First-principles data

| crystal | system | method | nearest-neighbour O_ads–Rh_surf distance [Å] | nearest-neighbour C_ads–Rh_surf distance [Å] | largest O-C bond length inside the adsorbate [Å] | O–H bond distance in the adsorbate [Å] |
|---|---|---|---|---|---|---|
| COOH on F-precovered Rh(111) (9.9 F/nm²) | surface cell area 1.01 nm² | rev-vdW-DF2 | 2.11 | 2.01 | 1.28 | 1.04 |